{"compound": "silver antimonide AgSb3", "space_group": "Pm-3m, No. 221", "method": "PET-OMat-S (machine-learned potential)", "remark": "doubtful: the cell and its end members may not have kept one structure", "energy of mixing from Ag and Sb in the Fm-3m structure [meV/atom]": 48.36}